Computed values

[DFT-r2SCAN] amorphous In-Zn-O with In:Zn = 1:5, O atom (of those within 4 Å) whose 1s level changes most at an O vacancy (charge +2) (remark: such values missed their lab check; a learned potential made the glass; some sites aren't minima in HSE06; some sites include a lasting rearrangement of the glass): mean absolute nuclear quadrupole coupling constant C_Q of oxygen-17 across 25 sites = 2.53 MHz, lower end of the range of ¹⁷O C_Q magnitudes across 25 sites = 1.28 MHz, unsigned ¹⁷O QCC (C_Q), max. over 25 sites = 5.92 MHz, ¹⁷O NQCC (C_Q) magnitude scatter (1σ, N = 25 sites) = 1.08 MHz, average magnitude of C_Q = e²qQ/h for ¹⁷O over the 3 sites with a bonding environment of 2 In and 2 Zn = 3.02 MHz, average magnitude of C_Q = e²qQ/h for ¹⁷O over the 11 sites with a bonding environment of 1 In and 3 Zn = 2.56 MHz